Computed values

According to r2SCAN+SOC, a (010)-oriented Cs₂Al₂P₂S surface (C2/m) (film thickness 9.9 Å) has an ionization energy of 3.77 eV.
According to PBEsol, the (110) surface of ZrNH (F-43m) (3.5 Å film) has an ionization energy of 5.06 eV.
At the PBEsol level, a (112̄0)-oriented MgCd₂Se₃ surface (P3̄m1) (film thickness 7.9 Å) shows an ionization energy of 5.04 eV.
At the r2SCAN+rVV10 level, a freestanding sheet of PtSSe (R3̄m) (2L) shows an ionization energy of 6.44 eV.
At the r2SCAN+D3(BJ) level, the (010) surface of MgZn3O4 (P21/m) (6.0 Å film) shows an ionization energy of 5.17 eV.
At the PBEsol level, a (010)-oriented InSb₂Se surface (P1̄) (film thickness 20.9 Å) (remark: doubtful: the cells may differ in a second way, such as a distortion that only some of them made, so their differences needn't come from the stated change) shows an ionization energy of 4.68 eV.
At the LDA+SOC level, a freestanding sheet of tungsten telluride (P6̄m2) (2L) shows an ionization energy of 4.72 eV.
At the PBEsol level, the (010) surface of InAl2AsSb2 (Imm2) (12.9 Å film) shows an ionization energy of 4.91 eV.
According to r2SCAN, a (100)-oriented AlB₂N₂P surface (I4̄m2) (film thickness 5.9 Å) (remark: doubtful: the cells may differ in a second way, such as a distortion that only some of them made, so their differences needn't come from the stated change) has an ionization energy of 4.73 eV.
At the HSE06+D3(BJ) level, a sheet of Th2S2SeH2 (R-3m) (3 layers) shows an ionization energy of 7.79 eV.
According to r2SCAN, a (100)-oriented NaAgIn₂Te₄ surface (I4̄2m) (film thickness 6.4 Å) has an ionization energy of 4.90 eV.
At the HSE06 level, the (010) surface of MgCd2SSe2 (Cmc21) (10.9 Å film) shows an ionization energy of 6.51 eV.